When a Ga atom (bonded to 4 O at 1.85 to 1.89 Å) (the higher in coupling of 2 such) in a-InGaZnO4 (cooling rate 3 K/ps) (defect-free, quenched sample 5) is calculated with r²SCAN (remark: such values missed their lab check; a learned potential made the glass), the ⁷¹Ga quadrupolar coupling constant C_Q is 21.6 MHz and the quadrupolar asymmetry is 0.69.